{"formula": "Ga2Al3P3As2", "sg": "Cm", "case": "neutral vacancy on the Ga sublattice (next to 2 As and 2 P), 30-site supercell, all Δμ = 0 relative to the elemental phases", "xc": "r2SCAN", "remark": "doubtful: it includes the strain energy of another functional's geometry", "energy of formation [eV]": 4.58}
{"formula": "Bi2O2Te (bismuth oxytelluride)", "sg": "I4/mmm", "case": "(101) facet, 3.8 Å slab", "xc": "PBEsol", "ionization potential (IP) [eV]": 4.62}
{"formula": "Sn2SiGeO8", "sg": "C2", "xc": "SevenNet-0 (machine-learned potential)", "atomic volume [Å3/atom]": 17.6}
{"formula": "beta-gallia", "case": "(100) facet, 17.9 Å slab", "xc": "HSE06@PBE", "theoretical minimum direct energy gap [eV]": 3.964, "observed": "bulk Ga2O3 (β, C2/m): smallest direct gap = 4.9 eV (ARPES)"}
{"formula": "intermetallic Au3CuSn4", "sg": "C2/m", "case": "(100) facet, 5.4 Å slab", "xc": "PBEsol", "surface energy [J m⁻²]": 1.00}
{"formula": "Bi2Sb2SeSTe4", "sg": "Cm", "case": "sheet, 3 layers", "xc": "LDA", "remark": "doubtful", "ionization potential (IP) [eV]": 5.86}
{"formula": "ordered Hf0.5Ti0.5O2", "sg": "P-421m", "case": "substitutional Zr on the Hf site, 1/4 substitution", "xc": "r²SCAN0", "theoretical widest DOS gap near the Fermi level E_F [eV]": 5.036, "theoretical highest occupied to lowest unoccupied eigenvalue gap [eV]": 5.036, "observed": "Hf0.5Ti0.5O2 (orthorhombic, Pbcn): optical gap = 3.42 eV (nanostructure, nanocrystalline sputtered film, allowed indirect transition, optical transmission)"}
{"formula": "HfZrSe4", "sg": "C2/m", "case": "sheet, 1 layer", "xc": "HSE06@PBE", "theoretical minimum direct energy gap [eV]": 1.410}
{"formula": "Ta2O5 (tantalum(V) oxide)", "sg": "Pmmn", "case": "substitutional F on the O site (site 3 of 3), F doping level: 10%", "xc": "PBE", "length of lattice vector a [angstrom]": 3.905, "lattice parameter b [angstrom]": 13.35, "lattice parameter c [angstrom]": 3.864, "average of the 2 shortest interatomic distances from the doping site [angstrom]": 2.096, "per-atom volume change ΔV/V_0 [%]": 1.572}
{"formula": "Hf2SnS6 (hafnium tin sulfide)", "case": "neutral vacancy on the S sublattice (next to 3 Hf) in a sheet, 27-atom supercell", "xc": "r2SCAN", "geometric thickness (center to center of the outermost atoms) [angstrom]": 3.081, "avg. 1NN radial relaxation around the defect (+ outward, − inward) [angstrom]": 0.320, "largest displacement of a host atom [angstrom]": 0.460}
{"formula": "NaLiCu2TiSe4", "sg": "P-42m", "xc": "r2SCAN", "remark": "doubtful", "harmonic mean of the directional hole effective masses [m0]": 0.716}
{"formula": "ordered Sn0.2Si0.8C", "sg": "P3m1", "case": "substitutional Bi on the Sn site, 1/4 substitution", "xc": "PBE", "remark": "doubtful", "theoretical widest DOS gap near the Fermi level E_F [eV]": 0.236}